Within DFT-r2SCAN, Nd3MnGaS7 (P6_3) (evaluated at temperature T = 600 K) is found to have a frequency at 50% cumulative lattice thermal conductivity for 100 nm grains of 38 cm⁻¹ and a frequency at 90% cumulative lattice thermal conductivity for 100 nm grains of 98 cm⁻¹.
Within DFT-r2SCAN, Hg2P3Cl (C2/c) (evaluated at temperature T = 300 K) is found to have a lattice thermal conductivity (κ_l) along [100] of 1.8 W/m-K, a lattice contribution to the b-axis thermal conductivity of 1.5 W/m-K and a lattice thermal conductivity along [001] of 1.6 W/m-K.